First-principles data

Task: estimate the PET-OMat-S (machine-learned potential) result for TiAg (P4/mmm).
Answer: elastic constant C44 62.69 GPa, Poisson's ratio (Hill average) 0.358, longitudinal speed of sound in a polycrystal 4.398 km/s, transverse speed of sound in a polycrystal 2.066 km/s and elastic Debye temperature 268.1 K